DFT results

DFT-r2SCAN gives a (11-20) slab of LiPbF3 (space group R3m, rhombohedral) an E_vac − E_VBM of 7.76 eV.

DFT-PBEsol gives interstitial Li in Rb2Li3InS4 (space group P4222) an E_bind (single Li interstitial) of -1.17 eV, an intercalation voltage for one added Li atom of -1.17 V, a volume change on inserting one Li atom of 32.8 Å3, a ΔM_tot of the cell on adding one Li atom of 0.00 Bohr magnetons and a potential at which lithium uptake begins of -1.17 V.

VASP (PBE) gives the CH3/NH2-functionalized Ge(111) surface (coverages of ⅔ and ⅓, respectively) at a strain of +0.5% a grafting reaction energy of 0.443 eV per site.

DFT-HSE06 predicts that Cu5Hg2Ga5Cl24 (space group P2) has a computed Eg^SOC of 1.77 eV.

r2SCAN+rVV10 gives Pb4Hf2Ta2O13 (space group Imm2, orthorhombic) a net spin moment of 0.00 μB/atom.

Our DFT code (r2SCAN) predicts that aluminum-doped 4H-SiC with a doping concentration of 10^18.3 cm⁻³, grown at 2200 °C, an anion share of 1 and a hydrogen pressure of 10^−1 bar (remark: hydrogen from H2 or its compound with the anion, whichever gives it the lower chemical potential) has a common logarithm of the number of holes per cubic centimeter of 17.67, an acceptor ionization energy of 0.160 eV and a supersaturation of the dopant of -1.84 eV.

VASP (PBEsol) predicts that GaP with 2×10¹⁶ cm⁻³ Mg at +0.6% strain (remark: the next with an even envelope) has an energy splitting to the next level of 31.2 meV.

r2SCAN+rVV10 gives TlAlF6 (space group P4_2/m, tetragonal) a formation energy per atom of -2.89 eV atom⁻¹.

DFT-r2SCAN predicts that La2RhSi (space group Amm2, orthorhombic) has a ρ_calc of 6.76 g/cm3, an energy of cohesion of 5.29 eV atom⁻¹ and an electronic DOS g(EF) of 1.00 per eV per atom.

r2SCAN+rVV10 predicts that BaYCuPo3 (space group Cmcm) has a lowest antisite pair formation energy of 1.80 eV.

DFT-r2SCAN gives the (101) surface of Nb3Os2CuSn3 (space group Imm2) (remark: may be polar) a surface energy γ of 1.82 J m⁻².

Our DFT code (PBEsol) gives SiO2: α-quartz with 2 H added, in charge state +2, structure c0c22f an energy difference ΔE with respect to the starting configuration of -0.70 eV.